{"formula": "monoclinic CsAlS2 (cesium aluminum sulfide)", "sg": "C2/c", "xc": "the study of doping limits (r²SCAN, against HSE06's band edges)", "p-type doping limit above the valence-band top [eV]": -0.26, "n-type doping limit below the conduction-band bottom [eV]": 0.43}
{"formula": "rhombohedral BeNiO3 (beryllium nickel oxide)", "sg": "R-3", "xc": "r²SCAN+rVV10", "volume [Å³/atom]": 8.1}
{"formula": "TiW2Au", "sg": "P4/nmm", "xc": "r2SCAN meta-GGA", "shear modulus [GPa]": 105, "Young's modulus [GPa]": 272}
{"formula": "orthorhombic SrCaSn intermetallic", "sg": "Pnma", "xc": "r2SCAN meta-GGA", "net magnetic moment [μB/atom]": 0.00}